Pd12Bi3Sb (P4/mmm)
functional: r²SCAN
width of hyperbolic range: 0.00 eV
mean interband ε2 from 800 to 2500 nm: 23

Pd3In2As (Cmcm)
functional: r²SCAN
width of hyperbolic range: 0.00 eV
mean interband ε2 from 800 to 2500 nm: 43

Ca2Pd3AgSn4 (P-4m2)
functional: r²SCAN
width of hyperbolic range: 0.00 eV
mean interband ε2 from 800 to 2500 nm: 30

SnBi2As3 (I4/mmm)
functional: r2SCAN+rVV10
width of hyperbolic range: 0.00 eV
mean interband ε2 from 800 to 2500 nm: 136

CaPtBr5 (C2/c)
functional: r2SCAN+rVV10
width of hyperbolic range: 1.78 eV
mean interband ε2 from 800 to 2500 nm: 0.23

Mg3Pd2Ag3 (P-62m)
functional: r²SCAN
width of hyperbolic range: 0.00 eV
mean interband ε2 from 800 to 2500 nm: 29

Mg5Tl2 (Ibam)
functional: r²SCAN
width of hyperbolic range: 0.00 eV
mean interband ε2 from 800 to 2500 nm: 45

Y2Ge3 (P4/mbm)
functional: r²SCAN
width of hyperbolic range: 0.00 eV
mean interband ε2 from 800 to 2500 nm: 40